DFT results

Crystal, Method, Remark, Result
WSSe on ZrSeS, r²SCAN+rVV10 with HSE06 band edges, this method failed a lab check: barrier for holes, valence band offset (ZrSeS relative to WSSe) -0.985 eV
WSSe/MoTeS van der Waals heterostructure, r²SCAN+rVV10 with HSE06 band edges, this method failed a lab check: barrier for holes, valence band offset (MoTeS relative to WSSe) -0.951 eV
HfS3/HfSeS van der Waals heterostructure, r²SCAN+rVV10 with HSE06 band edges, this method failed a lab check: barrier for holes, valence band offset (HfSeS relative to HfS3) 0.439 eV
MoSe2/InSe van der Waals heterostructure, r²SCAN+rVV10 with HSE06 band edges, this method failed a lab check: barrier for holes, valence band offset (InSe relative to MoSe2) -0.820 eV
MoS2/PtS2 van der Waals heterostructure, r²SCAN+rVV10 with HSE06 band edges, this method failed a lab check: barrier for holes, valence band offset (PtS2 relative to MoS2) -0.645 eV
SnSe2 on TeO2, r²SCAN+rVV10 with HSE06 band edges, this method failed a lab check: barrier for holes, valence band offset (TeO2 relative to SnSe2) -0.133 eV
PtSeTe/WTeSe van der Waals heterostructure, r²SCAN+rVV10 with HSE06 band edges, this method failed a lab check: barrier for holes, valence band offset (WTeSe relative to PtSeTe) -0.522 eV
PtSeTe on Mo0.25W0.75S2, r²SCAN+rVV10 with HSE06 band edges, this method failed a lab check: barrier for holes, valence band offset (Mo0.25W0.75S2 relative to PtSeTe) -1.06 eV